DFT results

ZnSiO3 ilmenite, point defect Cd_{Si}, 1 in 14 by HSE06 → calculated width of the largest electronic gap close to EF 3.967 eV, calculated HOMO-LUMO energy gap ΔEHL 1.293 eV, total spin moment ms of the cell 2 Bohr magnetons, maximum atom-resolved spin moment 0.234 Bohr magnetons
SrScPO (space group Pmc21), N substituting for O, 1 in 8 by r2SCAN → calculated width of the largest electronic gap close to EF 1.723 eV, calculated HOMO-LUMO energy gap ΔEHL 0.000 eV
MgLa2GeO6 (space group R-3), Pb substituting for La, 1 in 6 by r2SCAN → calculated width of the largest electronic gap close to EF 3.946 eV, calculated HOMO-LUMO energy gap ΔEHL 0.295 eV
NaTlCdTe2 (space group No. 12), point defect Li_{Cd}, 1 in 6 by HSE06 → calculated width of the largest electronic gap close to EF 1.634 eV, calculated HOMO-LUMO energy gap ΔEHL 0.000 eV
CsMnF4 (space group No. 85), point defect v_{F}^× (3-fold site), 24-atom cell by HSE06 → calculated width of the largest electronic gap close to EF 2.913 eV, calculated HOMO-LUMO energy gap ΔEHL 2.913 eV, total spin moment ms of the cell 17 Bohr magnetons, maximum atom-resolved spin moment 4.323 Bohr magnetons
α-TeO2 (space group P41212) by DSH → calculated width of the largest electronic gap close to EF 4.844 eV, calculated HOMO-LUMO energy gap ΔEHL 4.844 eV; vs experiment: optical gap 3.75 eV (α)
CaBi2ZrO6 (space group No. 146), point defect Cd_{Bi} (site 2 of 2), 1 in 8 by HISS → calculated width of the largest electronic gap close to EF 4.309 eV, calculated HOMO-LUMO energy gap ΔEHL 0.000 eV, total spin moment ms of the cell 1 Bohr magnetons, maximum atom-resolved spin moment 0.088 Bohr magnetons
YGaAl2N4 (space group Pm), Zn substituting for Ga, 1 in 4 by r2SCAN+rVV10 → calculated width of the largest electronic gap close to EF 2.250 eV, calculated HOMO-LUMO energy gap ΔEHL 0.000 eV